DFT results

GGA-PBEsol gives substitutional Ti on the Y site in YZn6Ga2 in P4/mmm, no. 123 (1 out of 4) a substitution energy E_sub of 2.03 eV.
GGA-PBEsol gives MgCu2V2O8 in C2/m, no. 12 (remark: not the ground state) a density of states within about 0.4 eV of the Fermi energy of 0.200 states/eV per atom, a spin polarization near the Fermi level of -51.82 % and a largest local magnetic moment (spin contribution) of 0.519 μ_B.
PET-OMat-S (machine-learned potential) predicts that Zr4Cr2Ti5Mn in Amm2 has a highest zone-center phonon frequency of the computed cell of 293.0 cm⁻¹ and an alloy formation enthalpy from the P63/mmc parent compounds Zr2CrMn3 and Zr2CrTi3 of -6.300 meV per atom.
HSE predicts that a K2GeF6(1 1 1) slab in Fm-3m, no. 225 (t_film = 14.2 Å) has a surface energy σ of 0.10 J/m^2.
r²SCAN gives an In2Ga2AsSb3(11-20) slab in P3m1, no. 156 (t_film = 4.4 Å) an IP of 5.37 eV.
MACE-MPA-0 (machine-learned potential) predicts that the (100) surface of Ta2NiGe in P21/m (9.6 Å film) has a surface energy σ of 2.40 J/m^2.
MVS predicts that Fe2Nb2O7 in C2/m, no. 12 has a net spin moment of 0.73 μ_B/atom.
r²SCAN predicts that the (010) surface of AuCuNi3Sn2 in Cm (5.9 Å film) has a work function φ of 4.56 eV.
SevenNet-l3i5 (machine-learned potential) gives Hf2MnB2 in P4/mbm, no. 127 an arithmetic mean of the Voigt and Reuss shear moduli of 100.5 GPa, an E_Hill of 259.6 GPa, an elastic stiffness constant C11 of 309.9 GPa, an elastic stiffness constant C12 of 189.9 GPa, an elastic stiffness constant C13 of 144.6 GPa and an elastic stiffness constant C33 of 289.8 GPa.
GGA-PBEsol gives Pt substituting for S (site 2 of 3) in Cu2C3S3 in P-1 (1 in 12) a density of states within about 0.4 eV of the Fermi energy of 0.253 states/eV per atom.
HSE predicts that a Cd5HgTe6(1 0 0) slab in C2, no. 5 (t_film = 6.9 Å) has an IP of 5.59 eV.
MACE-MPA-0 (machine-learned potential) gives Zn substituting for Mg (site 1 of 2) in Mg3Pt12Au in P4/mmm (1 in 6) a substitution energy E_sub of 1.10 eV.
GGA-PBEsol predicts that VPd9Zn2 in P4/mmm, no. 123 has a density of states within about 0.4 eV of the Fermi energy of 0.876 states/eV per atom.
SOGGA gives a ZnBr2(1 1 0) slab in I-42d, no. 122 (t_film = 6.1 Å) (remark: doubtful: it includes the strain energy of another functional's geometry) a surface energy σ of 0.22 J/m^2.
r2SCAN+rVV10 predicts that substitutional Ag on the Cu site in Hf2CuAs4 in P-4m2, no. 115 (1 out of 4) (remark: doubtful: it includes the strain energy of another functional's geometry) has a substitution energy E_sub of 0.67 eV.
r2SCAN+D3(BJ) gives Sb2TeSe2 in C2/m, no. 12 a density ρ of 6.045 g cm⁻³, an average nearest-neighbor distance ⟨dNN⟩ of 2.845 Å, a unit-cell parameter a of 20.12 Å, a b-axis length of 4.111 Å, a lattice parameter c of 7.100 Å and a β angle of the conventional unit cell of 98.14 °.
GGA-PBEsol gives substitutional Bi on the Al site in V3Al in Pm-3n, no. 223 (1 out of 8) (remark: doubtful) a total spin magnetic moment of the cell of 0.001 μ_B.
r²SCAN predicts that Cs2IrClBr5 in I4mm, no. 107 has a formation energy from the elements of -1.32 eV per atom.
r²SCAN gives substitutional W on the Ga site in chalcopyrite AgGaS2 in I-42d, no. 122 (1 out of 10) a total spin magnetic moment of the cell of 1 μ_B and a largest local magnetic moment (spin contribution) of 0.538 μ_B.
GGA-PBEsol predicts that ZrAuCu in P-6m2, no. 187 has an elastic stiffness constant C13 of 103.8 GPa, an elastic stiffness constant C33 of 186.3 GPa, an elastic stiffness constant C44 of 49.02 GPa, a νH of 0.340, a longitudinal sound speed in the polycrystalline material of 4.356 km/s and a polycrystalline transverse sound velocity of 2.148 km/s.
GGA-PBEsol predicts that a neutral O vacancy (4-fold site) in Sr2ScSbO6 in C2/m (30-atom cell, from the pure elements) has a defect formation energy of 4.07 eV.
HSE gives a Ti4FePd3(1 1 0) slab in P4/mmm, no. 123 (t_film = 10.0 Å) (remark: doubtful: it includes the strain energy of another functional's geometry) a surface energy σ of 1.92 J/m^2.
GGA-PBEsol predicts that substitutional C on the N site in Ti4SiN2 in Cmcm, no. 63 (1 out of 12) has a density of states within about 0.4 eV of the Fermi energy of 0.496 states/eV per atom.
TM gives a Li5CuO4(1 0 0) slab in C2/m, no. 12 (t_film = 8.9 Å) an IP of 5.51 eV.
r²SCAN gives B7N4P3 in Cm (remark: doubtful) a hole eff. mass (directional harmonic avg.) of 0.489 m0.
vdW-DF-cx gives an ordered Rb0.5K2.5P(11-20) slab in P3m1, no. 156 (t_film = 8.5 Å) (remark: doubtful: it includes the strain energy of another functional's geometry) a surface energy σ of 0.41 J/m^2.
PBEsol0 gives Li4Ge2S3O3 in P1, no. 1 (remark: doubtful: it includes the strain energy of another functional's geometry) an alloy formation enthalpy from the Imm2 parent compounds Li2GeO3 and Li2GeS3 of 143.6 meV per atom.
HSE gives a (10-10) film of Nb2RuAl3 (about 13 Å thick (on the ordered crystal's own axes), with Ge for the outermost Al) a theoretical band gap of 0.00 eV.
HSE predicts that Sr2Cu3Al6 in P31m, no. 157 has a density of states within about 0.4 eV of the Fermi energy of 0.353 states/eV per atom.
GGA-PBEsol gives a beta-OsP4(0 0 1) slab (t_film = 18.7 Å) a conduction band minimum below the vacuum level of 4.78 eV.
HISS gives a 2D slab of SnB2O3F2 in P31m, no. 157 (thickness 1 layer) (remark: doubtful) an IP of 12.03 eV.
HSE gives Mg2Sc2Co in I4/mmm, no. 139 a theoretical band gap of 0.00 eV.